Simulation summary

We ran DFT (r2SCAN) on Al on the Si site (Al_Si) in beta-Si3N4 (net spin 1 μB at charge 0 and 0 μB at charge -1) and found that its configuration-coordinate difference ΔQ between the q = 0 and q = -1 equilibrium geometries is 0.62 amu^½ Å and its largest single-atom relaxation between charge states 0 and -1 is 0.06 Å.
We ran hybrid DFT (HSE06) on Pt on the Si site (Pt_Si) in zinc-blende Si0.5Ge0.5 (an ordered alloy, net spin 1 μB at charge +1 and 2 μB at charge 0) (remark: the same atoms are lower as another defect; the spin is unsure) and found that its configuration-coordinate difference ΔQ between the q = +1 and q = 0 equilibrium geometries is 2.14 amu^½ Å and its largest single-atom relaxation between charge states +1 and 0 is 0.09 Å.
We ran HISS on Nb on the Hf site neighboring the O vacancy (Nb_Hf–V_O) in monoclinic HfO2 [P21/c, No. 14] (on the O site with 4 Hf neighbours at a mean 2.20 Å, net spin 1 μB at charge 0 and 2 μB at charge -1) and found that its configuration-coordinate difference ΔQ between the q = 0 and q = -1 equilibrium geometries is 1.52 amu^½ Å and its largest single-atom relaxation between charge states 0 and -1 is 0.10 Å.
When Ge on the N site (Ge_N) in wurtzite AlN (net spin 2 μB at charge +1 and 1 μB at charge 0) is calculated with hybrid DFT (HSE06), the configuration-coordinate difference ΔQ between the q = +1 and q = 0 equilibrium geometries is 1.70 amu^½ Å and the largest single-atom relaxation between charge states +1 and 0 is 0.22 Å.
We ran hybrid DFT (HSE06) on Si on C's site near the interface of SiO2 on the polar faces of 4H-SiC (3.0 Å into the 4H-SiC from interface 2, the C face, (000-1), of 4H-SiC against SiO2, at a site bonded to 4 Si) (remark: one site in one model; one charge is only metastable; this method missed its lab check; includes rebonding) and found that its configuration-coordinate difference ΔQ between the 0 and -2 charge states is 8.0 amu^½ Å.
When Re at an interstitial site (Re_i) in diamond cubic Si [Fd-3m, No. 227] (net spin 0 μB at charge +1 and 1 μB at charge 0) is calculated with HISS, the configuration-coordinate difference ΔQ between the q = +1 and q = 0 equilibrium geometries is 0.42 amu^½ Å and the largest single-atom relaxation between charge states +1 and 0 is 0.02 Å.
We ran HSE06+D3(BJ) on a near-interface O dangling bond back-bonded to two Al for amorphous Al2O3 on monolayer MoS2 (1.2 Å into the amorphous Al2O3 from interface 1) (remark: one site in one model; the defect moves or rebonds away from this site; includes a wider rearrangement of the stack; not converged with the cell's size; its depth differs with its charge; this method missed its lab check; includes rebonding) and found that its configuration-coordinate difference ΔQ between the +1 and -1 charge states is 79.9 amu^½ Å.
We ran hybrid DFT (HSE06) on an O vacancy near the interface of amorphous HfO2 on amorphous InGaZn4O7 (6.7 Å into the amorphous InGaZn4O7 from interface 1, at a site bonded to 2 Ga + 1 Zn) (remark: one site in one model; one charge is only metastable; the glass itself may hold the carrier; not converged with the cell's size; a lower structure may be missing; this method missed its lab check; includes rebonding) and found that its configuration-coordinate difference ΔQ between the +2 and 0 charge states is 16.6 amu^½ Å.
When Au on the Si site (Au_Si) in quartz (SiO2) [P3221, No. 154] (net spin 1 μB at charge -2 and 0 μB at charge -3, in a metastable form at charge -2) is calculated with DD-r2SCAN (remark: an unsure charge correction), the configuration-coordinate difference ΔQ between the q = -2 and q = -3 equilibrium geometries is 15.87 amu^½ Å and the largest single-atom relaxation between charge states -2 and -3 is 1.29 Å.
When near-interfacial H_i defect in an a-HfO2/a-Al2O3 stack (1.9 Å into the amorphous Al2O3 from interface 2, bonded to 1 O at charge +1, bonded to 2 Hf at charge -1) is calculated with hybrid DFT (HSE06) (remark: one site in one model; its depth differs with its charge; this method missed its lab check; includes rebonding), the configuration-coordinate difference ΔQ between the +1 and -1 charge states is 12.0 amu^½ Å.
When Co on Si's site in 4H-SiC [P63mc] (on the hexagonal site of Si, net spin 3 μB at charge 0 and 4 μB at charge -1, in a metastable form at charge 0) is calculated with HISS (remark: the spin is unsure), the configuration-coordinate difference ΔQ between the q = 0 and q = -1 equilibrium geometries is 0.76 amu^½ Å and the largest single-atom relaxation between charge states 0 and -1 is 0.06 Å.
We ran hybrid DFT (HSE06) on Ru on the Al site (Ru_Al) in sapphire (Al2O3) (net spin 2 μB at charge -3 and 1 μB at charge -4, in a metastable form at charge -3) (remark: one charge is never the lowest (negative U); an unsure charge correction) and found that its configuration-coordinate difference ΔQ between the q = -3 and q = -4 equilibrium geometries is 9.25 amu^½ Å and its largest single-atom relaxation between charge states -3 and -4 is 1.19 Å.